[DFT (r2SCAN)] Ag4Zn5Ga intermetallic in P4/mmm, No. 123: states at the Fermi level per eV per atom of its element (Ag 4d) = 0.040, states at the Fermi level per eV per atom of its element (Zn 3d) = 0.006, states at the Fermi level per eV per atom of its element (Ga 4s) = 0.15, states at the Fermi level per eV per atom of its element (Ga 4p) = 0.28
[r2SCAN+U] Na2NiZr(P2O7)2 in P1, No. 1: formation energy = -2.60 eV/atom
[r2SCAN+rVV10] Eu2SeAt2 in R-3m, No. 166: hole mass (in the ab plane) = 3.7 m_e, hole mass (along c) = 24 m_e
[DFT (r2SCAN)] copper zinc iridium oxide CuZn2IrO6 in P21/c, No. 14: elastic constant (C11) = 267 GPa, elastic constant (C12) = 149 GPa, elastic constant (C13) = 118 GPa, elastic constant (C22) = 316 GPa, elastic constant (C23) = 119 GPa, elastic constant (C33) = 143 GPa